HSE06 predicts that a defect pair of an interstitial Li atom and N replacing O in monoclinic hafnium oxide (remark: some electrons of N_O–Li_i(-2) may be the host's own; some electrons of Li_i(-1) may be the host's own) has a complex binding energy for n-type limit, E_F = E_c (energy cost of separating the pair) of -0.04 eV.